First-principles data

DFT-HSE06 predicts that Ti incorporated on the Ga sublattice adjacent to Be incorporated on the Ga sublattice in monoclinic gallium(III) oxide (charge +1, spin 1/2, on the Ga site with 4 O at a mean 1.84 Å and the Ga site with 6 O at a mean 2.00 Å, about Cs symmetry, nucleus: Ga with 4 O at 1.83 to 1.88 Å, 3.35 Å from the atom with the most spin, mean of 2 alike) (remark: the isotropic part lacks core polarization) has a smallest-magnitude principal value of the ⁶⁹Ga hyperfine tensor of -2.41 MHz, a ⁶⁹Ga A-tensor eigenvalue of intermediate magnitude of -3.59 MHz and a ⁶⁹Ga principal hyperfine coupling constant (largest in magnitude) of -3.75 MHz.

DFT-HSE06 gives Zn incorporated on the Ga sublattice adjacent to Cd incorporated on the Ga sublattice in hexagonal gallium nitride (charge 0, spin 1, about C1 symmetry, nucleus: Ga with 4 N at 1.94 to 1.95 Å, 4.77 Å from the atom with the most spin) (remark: the isotropic part lacks core polarization) a smallest-magnitude principal value of the ⁶⁹Ga hyperfine tensor of -38.7 MHz, a ⁶⁹Ga A-tensor eigenvalue of intermediate magnitude of -40.3 MHz and a ⁶⁹Ga principal hyperfine coupling constant (largest in magnitude) of -40.5 MHz.

DFT-HSE06 predicts that Si incorporated on the As sublattice adjacent to Ga on the As site in ZB gallium arsenide (charge 0, spin 1/2, about C1 symmetry, nucleus: Ga with 3 Ga at 2.39 to 2.52 Å, part of the defect and with the most spin) (remark: sensitive to the k-mesh; rough, as it's sensitive to the k-mesh; the isotropic part lacks core polarization) has a smallest-magnitude principal value of the ⁶⁹Ga hyperfine tensor of 51.9 MHz, a ⁶⁹Ga A-tensor eigenvalue of intermediate magnitude of -177 MHz and a ⁶⁹Ga principal hyperfine coupling constant (largest in magnitude) of -199 MHz.

DFT-HSE06 gives Li on Ga's site in zinc-blende GaP in F-43m (charge -1, spin 1/2, about C3v symmetry, nucleus: Ga with 4 P at 2.36 to 2.37 Å, 4.39 Å from the atom with the most spin, mean of 3 alike) (remark: the isotropic part lacks core polarization) a smallest-magnitude principal value of the ⁶⁹Ga hyperfine tensor of -13.4 MHz, a ⁶⁹Ga A-tensor eigenvalue of intermediate magnitude of -13.8 MHz and a ⁶⁹Ga principal hyperfine coupling constant (largest in magnitude) of -14.6 MHz.

DFT-HSE06 predicts that Hf on In's site next to Zn on Ga's site in InGaZnO4 in P2/m (Ga and Zn ordered in rows, charge +1, spin 1/2, on the In site with 6 O at a mean 2.19 Å, about Cs symmetry, nucleus: Ga with 5 O at 1.88 to 1.99 Å, 1.94 Å from the atom with the most spin) (remark: the isotropic part lacks core polarization) has a smallest-magnitude principal value of the ⁶⁹Ga hyperfine tensor of -65.2 MHz, a ⁶⁹Ga A-tensor eigenvalue of intermediate magnitude of -67.6 MHz and a ⁶⁹Ga principal hyperfine coupling constant (largest in magnitude) of -69.4 MHz.